formula & symmetry & system & functional & remark & IE (semilocal DFT) [eV] & semilocal electron affinity χ = E$_{vac}$ − E$_C$ [eV] \\
\hline
YPtSb & F-43m & (100) surface & r2SCAN & - & 3.89 & 3.43 \\
rhombohedral Mg$_3$WO$_6$ & R3 & (11-20) face, against: GaN & r2SCAN & a learned potential puts a cut that couldn't be used 0.52 J/m² lower & 7.82 & 3.98 \\
rhombohedral tellurium(VI) oxide (TeO$_3$) & R-3c & (11-20) face & r²SCAN+rVV10 & - & 10.35 & 8.28 \\
triclinic titanium(IV) pyrophosphate (TiP$_2$O$_7$) & P-1 & (001) face & r²SCAN+rVV10 & about 1.9 eV less on a face of like energy & 9.94 & 6.51 \\